DFT results

Crystal  System  Functional  Nearest-neighbour Zn–Ru spacing (minimum) [Å]  Bader charge qB of the Zn impurity [e]  Expansion normal to the boundary relative to the clean boundary [Å]
Zn at the (11-24)[1-100] symmetric tilt grain boundary in hcp Ru  substituting for Ru, 3.1 solute atoms per nm²  DFT-r2SCAN  2.74  0.31  0.02